Computed values

Hg at the In position in InMgSc2 [P4/mmm, #123] (on 1 of 8 sublattice sites) was studied in DFT-LDA, where its density of states within about 0.4 eV of the Fermi level equals 0.932 states/eV per atom.
A (110) slab of IrNb2Pd [P4/mmm, #123] (film thickness 7.9 Å) was studied in r²SCAN+rVV10, where its work function equals 4.24 eV.
Within rev-vdW-DF2, the (10-10) surface of Nb6CN2 [P-31m] (9.2 Å film) is found to have a calculated band gap of 0.00 eV.
Within DFT-LDA, SZr [P4/nmm, #129] is found to have a density of states within about 0.4 eV of the Fermi level of 0.633 states/eV per atom.
A neutral Sn-on-Mg antisite defect (next to 3 Mg, 1 Sn and 12 Zn) in Mg3SnZn8 [P3m1, #156] (calculated in a cell of 36 atoms) was studied in DFT (PBEsol), where its density of states within about 0.4 eV of the Fermi level equals 0.298 states/eV per atom.
CdI2-type NiO2 was studied in r²SCANh, where its calculated widest gap near the Fermi level equals 2.281 eV and its calculated gap between filled and empty levels equals 2.281 eV.
Within SevenNet-0 (machine-learned potential), Pb at the Ag position (12-fold site) in Ag8Al4Y [C2/m, #12] (on 1 of 16 sublattice sites) is found to have a substitution energy of 0.98 eV.
A neutral Cr vacancy in Ag2Cr3S8Ta [R-3m, #166] (calculated in a cell of 28 atoms) was studied in r²SCAN+rVV10 (remark: doubtful: the moment doesn't fit the electron count, so bands are partly filled on this k-mesh), where its net spin moment of the cell equals 12.17 μB and its largest spin moment on one atom equals 2.908 μB.